Computed values

crystal; system; functional; remark; bond length O-H [Å]; bond length O-C [Å]; hydrogen-bond length from H to its acceptor (donated to O) [Å]; height above the adsorbate-free surface's top heavy atom [Å]
bare β-Ga2O3(010); "O atom (bonded to H and C; donating an H bond to O) of intact adsorbed acetylacetone (enol), coverage 0.73 per nm²"; r²SCAN+rVV10; "the surface is metastable, as it has a lower form; at best metastable, as a reacted form is lower; a bond of the surface opens"; 0.98; 1.39; 1.91; 2.2